DFT results

[PBE0@PBE] GeSn2S3Se3 (space group Cm, #8), 2D sheet, 2 ML: calculated band gap = 1.8 eV